DFT results

We ran dielectric-dependent r²SCAN hybrid on r²SCAN geometries on Ni interstitial at the C-core 90° basal Shockley partial dislocation in silicon carbide (SiC) (space group P6_3mc) (4H polytype, Burgers vector 1/3⟨1-100⟩, line along ⟨11-20⟩, glide plane (0001), core structure: glide set, with the single-period reconstruction, one defect per 12.3 Å of line) (remark: the same calculation in r2SCAN missed its lab check in Si; the clean core has a lower form, which was corrected for) and found that its dislocation binding energy of the defect with charge 0, positive if attractive is 2.22 eV.
When Si-site Re impurity at the 90-degree Shockley partial dislocation in silicon (Si) (space group Fd-3m) (Burgers vector 1/6⟨112⟩, line along ⟨110⟩, glide plane (111), core structure: glide set, with the single-period reconstruction, one defect per 15.4 Å of line) is calculated with r²SCAN (remark: this method missed its lab check), the dislocation binding energy of the defect with charge -1, positive if attractive is 1.09 eV and the dislocation binding energy of the defect with charge 0, positive if attractive is 1.24 eV.